Calculated properties

Calculations on a boron-for-silicon substitution paired with a carbon-for-nitrogen substitution in sinoite (disilicon dinitride oxide) (charge -1, spin 1/2, about C1 symmetry, nucleus: B with 1 O at 1.49 Å, 2 N at 1.60 Å and 1 C at 1.63 Å, part of the defect, 1.63 Å from the atom with the most spin) with r²SCAN on HSE06 geometries yield a quadrupole coupling eQVzz/h of ¹¹B of -1.04 MHz and a net spin on the atom (in its Voronoi cell) of -0.006 electrons.
Calculations on the reaction Co(tmeda)Cl2* → CoCl2* + tmeda* on Si-terminated CoSi2(111) precovered with 8.1 Cl per nm² (1.49 nm² cell, tmeda: tetramethylethylenediamine) with harmonic transition-state theory on rev-vdW-DF2 (remark: this method missed its lab check on clean surfaces' barriers; the surface itself rearranges; only an estimate, as no saddle converged; may be too fast, as any rise to the separated fragments isn't counted) yield a log10 of the forward rate constant in s⁻¹ (200 °C) of -8.0, a log10 of the forward rate constant in s⁻¹ (300 °C) of -3.9, a log10 of the forward rate constant in s⁻¹ (400 °C) of -1.0 and a log10 of the reaction probability per collision from the gas (300 °C, if the layer doesn't block it) of -14.3.